Computed values

Q: What does HSE06+D3 give for GdBiTe$_3$ (space group R3m)?
A: The calculated band-gap energy is 1.2 eV.

Q: What does G0W0 with spin-orbit coupling give for Cs$_2$Pb$_2$Se$_3$ (space group C2/c)?
A: The calculated band-gap energy is 1.7 eV.

Task: estimate the HSE06 hybrid DFT result for α-Zn2V2O7 (space group C2/c).
Answer: calculated band-gap energy 4.0 eV

Q: What does HSE06 hybrid DFT give for NaOCN (space group R3m)?
A: The calculated band-gap energy is 6.0 eV.

Task: estimate the r2SCAN+rVV10 result for Au$_3$In$_{20}$CrSe$_{32}$ (space group Fmm2).
Answer: calculated band-gap energy 0.0 eV

Task: estimate the GW (G₀W₀@r2SCAN) result for diopside (CaMgSi2O6) (space group C2/c).
Answer: calculated band-gap energy 8.5 eV

Task: estimate the evGW0 result for CdBe$_4$Te$_5$ (space group I-4m2).
Answer: calculated band-gap energy 3.0 eV

Q: What does HSE06 hybrid DFT give for Te$_2$O$_5$ (space group P2$_1$)?
A: The calculated band-gap energy is 3.2 eV.

Task: estimate the HSE06 hybrid DFT result for Li$_6$TeO$_6$ (space group R-3).
Answer: calculated band-gap energy 5.5 eV

Q: What does HSE06+D3 give for Pb$_{23}$MgO$_{24}$ (space group Amm2)?
A: The calculated band-gap energy is 1.9 eV.

Q: What does r2SCAN+rVV10 give for Cu$_3$SI (space group P2$_1$)?
A: The calculated band-gap energy is 1.0 eV.

Q: What does r2SCAN meta-GGA give for TaCuAl2 (space group P4/mmm)?
A: The calculated band-gap energy is 0.0 eV.